First-principles data

When a niobium–carbon defect pair (Nb_Zr–C_O) in monoclinic O2Zr (charge 0, spin 1/2, on the O site with 4 Zr at a mean 2.21 Å, about C1 symmetry, nucleus: Zr with 6 O at 2.04 to 2.29 Å and 1 C at 2.38 Å, 2.38 Å from the atom with the most spin) is calculated with PBEsol on HSE06 geometries (remark: hardly checked against measurements for such a metal; this charge is never the stable one; the isotropic part lacks core polarization), the axial ⁹¹Zr hyperfine coupling b (A∥ = a + 2b) is -12.4 MHz.